Q: What does r2SCAN with half a core hole give for an O atom (neighbours Ga at 1.86 Å (which has 4 O), Zn at 1.96 Å (4 O), In at 2.31 Å (6 O), In at 2.35 Å (5 O)) in a-InGaZnO4 model prepared by cooling at 270 K/ps (no defects, quench #3, broadening = 1 eV, energy calibrated to expt. ZnO peak) (remark: such values missed their lab check; a learned potential made the glass)?
A: The O K-edge XANES onset energy at σ = 0.25 Mb is 532.12 eV, the center of mass of the O K-edge XAS spectrum between 528 and 548 eV is 538.60 eV, the location of the 1st of 4 maxima in the O K-edge absorption cross-section is 535.6 eV, the E_peak (O K-edge XAS, 2nd of 4 peaks) is 537.6 eV, the energy of the 3rd of 4 peaks in the O K-edge XAS spectrum is 541.4 eV and the O K-edge XAS peak position (4th of 4 peaks) is 545.6 eV.